Computed values

## scandium zirconium nitride (ScZr2N3) [Immm], (010) slab
r2SCAN+rVV10 results
surface energy γ: 1.86 J/m2

## TiCrAs2 [P-3m1], (01-12) surface
r2SCAN results
surface energy γ: 1.19 J/m2

## GaNbP2O12S [Cc], (010) slab
r2SCAN results
surface energy γ: 0.95 J/m2

## magnesium cadmium tin telluride (Mg4Cd11SnTe16) [I-42m], (211) slab
r2SCAN results
remark: may be polar
surface energy γ: 0.38 J/m2

## Ta-Mo compound Ta7Mo5 [Cmmm], (150) slab
r2SCAN results
surface energy γ: 3.04 J/m2

## magnesium nickel manganese oxide (MgNiMn3O8) [R-3m], (01-12) slab
r2SCAN+U results
surface energy γ: 1.19 J/m2

## scandium rhodium silicide (ScRh4Si2) [Pnma], (010) slab
r2SCAN results
surface energy γ: 2.03 J/m2

## lithium cadmium indium sulfide (LiCd2InS4) [I-42m], (001) slab
r2SCAN results
surface energy γ: 0.66 J/m2

## cesium barium iodide (CsBaI3) [Cmcm], (132) slab
r2SCAN+rVV10 results
remark: perhaps lowered by a distortion
surface energy γ: 0.27 J/m2

## titanium nickel germanide (TiNi6Ge) [Fm-3m], (110) slab, spin-unpolarized
r2SCAN results
surface energy γ: 2.45 J/m2

## tantalum germanide (TaGe) [Pnma], (001) slab
r2SCAN results
surface energy γ: 1.13 J/m2

## In2(CN2)3 [R-3c], (10-11) surface
r2SCAN results
surface energy γ: 0.67 J/m2

## nickel gallium germanide (Ni3GaGe2) [P6/mmm], (20-21) slab, spin-unpolarized
r2SCAN results
surface energy γ: 1.45 J/m2

## barium cadmium chromium sulfide (Ba17CdCr12S36) [P1], (110) slab
r2SCAN results
surface energy γ: 0.59 J/m2

## Y-Rh-Cd compound Y16Rh15Cd [Fm-3m], (111) slab
r2SCAN results
surface energy γ: 1.39 J/m2

## Hf-Ni-Ga compound HfNi12Ga3 [P4/mmm], (112) slab
r2SCAN results
surface energy γ: 2.20 J/m2

## K2N2O5 [Ima2], (100) slab
r2SCAN results
remark: perhaps lowered by a distortion
surface energy γ: 0.18 J/m2

## Sc3Te2Se2 [C2/m], (31-1) slab
r2SCAN results
surface energy γ: 0.38 J/m2

## scandium vanadium mercury germanide (Sc4V23HgGe24) [C2], (11-1) slab
r2SCAN results
surface energy γ: 1.64 J/m2

## copper tantalum niobium selenide (Cu6TaNbSe8) [F-43m], (100) slab
r2SCAN results
surface energy γ: 0.45 J/m2

## RuSi15C16 [Cm], (010) slab
r2SCAN results
surface energy γ: 2.62 J/m2

## gamma-Ni2SiO4, (100) slab
r2SCAN+U results
surface energy γ: 1.62 J/m2

## yttrium hafnium nitride (YHf2N3) [P-3m1], (10-12) slab
r2SCAN results
surface energy γ: 1.54 J/m2

## CrSe7F48 [R-3], (01-15) surface, no spin
r2SCAN+rVV10 results
surface energy γ: 0.13 J/m2

## Zn-Al compound ZnAl2 [P-3m1], (0001) slab
r2SCAN results
surface energy γ: 0.80 J/m2

## yttrium iron silicide (YFe2Si2) [I4/mmm], (001) slab
r2SCAN results
surface energy γ: 1.99 J/m2

## NaPd2Ag [I4/mmm], (116) surface
r2SCAN results
surface energy γ: 0.97 J/m2

## Ru-Ir compound Ru5Ir4 [I4/mmm], (301) slab
r2SCAN results
surface energy γ: 2.65 J/m2

## SrNb2O6 [Pbcn], (010) surface
r2SCAN results
surface energy γ: 0.83 J/m2

## lanthanum antimonide (La2Sb) [I4/mmm], (001) slab
r2SCAN results
surface energy γ: 0.65 J/m2

## Ni-Cu compound NiCu8 [P-3m1], (01-12) slab
r2SCAN results
surface energy γ: 1.73 J/m2

## Y-Mg-Pd compound Y4MgPd [F-43m], (100) slab
r2SCAN results
surface energy γ: 1.09 J/m2